CsAc(SeO3)2 [C2/c] | r²SCAN | zz component of the Cs electric-field-gradient tensor in its principal axis system -8.24 ×10²¹ V/m² | ηQ(Cs) 0.17 | Cs NQCC (absolute value) 0.683 MHz | highest ν_NQR(Cs) 0.146 MHz | zz component of the Ac electric-field-gradient tensor in its principal axis system 16.6 ×10²¹ V/m² | ηQ(Ac) 0.90
YMg2Al [P4/mmm] | r²SCAN | zz component of the Y electric-field-gradient tensor in its principal axis system 3.60 ×10²¹ V/m² | ηQ(Y) 0.00 | zz component of the Mg electric-field-gradient tensor in its principal axis system 0.90 ×10²¹ V/m² | ηQ(Mg) 0.07 | Mg NQCC (absolute value) 4.32 MHz | highest ν_NQR(Mg) 1.29 MHz
MgFeScO4 [Imma] | r²SCAN+U | zz component of the Sc electric-field-gradient tensor in its principal axis system -0.70 ×10²¹ V/m² | ηQ(Sc) 0.39 | Sc NQCC (absolute value) 3.73 MHz | highest ν_NQR(Sc) 0.786 MHz
MnTcBr6 [P-31m] | r²SCAN+U+rVV10 | zz component of the Mn electric-field-gradient tensor in its principal axis system -0.52 ×10²¹ V/m² | ηQ(Mn) 0.04 | Mn NQCC (absolute value) 4.17 MHz | highest ν_NQR(Mn) 1.25 MHz | zz component of the Tc electric-field-gradient tensor in its principal axis system 0.59 ×10²¹ V/m² | ηQ(Tc) 0.05
InMo4O6 [P4/mbm] | r²SCAN+U | zz component of the In electric-field-gradient tensor in its principal axis system -11.6 ×10²¹ V/m² | ηQ(In) 0.08 | In NQCC (absolute value) 217 MHz | highest ν_NQR(In) 36.1 MHz
NbV4Mo3 [Pmmm] | r²SCAN | zz component of the Nb electric-field-gradient tensor in its principal axis system -2.41 ×10²¹ V/m² | ηQ(Nb) 0.51 | Nb NQCC (absolute value) 18.6 MHz | highest ν_NQR(Nb) 3.04 MHz
BaLaAl2Ge [Cmcm] | r²SCAN | zz component of the Ba electric-field-gradient tensor in its principal axis system -2.24 ×10²¹ V/m² | ηQ(Ba) 0.41 | Ba NQCC (absolute value) 12.8 MHz | highest ν_NQR(Ba) 6.58 MHz | zz component of the La electric-field-gradient tensor in its principal axis system -3.63 ×10²¹ V/m² | ηQ(La) 0.16
Au4Sb2Te3 [C2/m] | r²SCAN+rVV10 | zz component of the Sb electric-field-gradient tensor in its principal axis system -11.7 ×10²¹ V/m² | ηQ(Sb) 0.28 | Sb NQCC (absolute value) 153 MHz | highest ν_NQR(Sb) 45.3 MHz
Hf5ZrFe6 [Cmmm] | r²SCAN | zz component of the Zr electric-field-gradient tensor in its principal axis system 0.82 ×10²¹ V/m² | ηQ(Zr) 0.20 | Zr NQCC (absolute value) 3.47 MHz | highest ν_NQR(Zr) 1.03 MHz
BiAlTeCl4 [I-4] | r²SCAN+rVV10 | zz component of the Bi electric-field-gradient tensor in its principal axis system -20.6 ×10²¹ V/m² | ηQ(Bi) 0.55 | Bi NQCC (absolute value) 211 MHz | highest ν_NQR(Bi) 34.2 MHz | zz component of the Al electric-field-gradient tensor in its principal axis system -1.03 ×10²¹ V/m² | ηQ(Al) 0.71
Mn2FeAl [P4mm] | r²SCAN | zz component of the Fe electric-field-gradient tensor in its principal axis system 0.89 ×10²¹ V/m² | ηQ(Fe) 0.00 | zz component of the Al electric-field-gradient tensor in its principal axis system -0.41 ×10²¹ V/m² | ηQ(Al) 0.00 | Al NQCC (absolute value) 1.45 MHz | highest ν_NQR(Al) 0.434 MHz
NaLi3NiTeO6 [C2] | r²SCAN+U | zz component of the Na electric-field-gradient tensor in its principal axis system 0.70 ×10²¹ V/m² | ηQ(Na) 0.46 | Na NQCC (absolute value) 1.76 MHz | highest ν_NQR(Na) 0.912 MHz | zz component of the Ni electric-field-gradient tensor in its principal axis system 1.09 ×10²¹ V/m² | ηQ(Ni) 0.32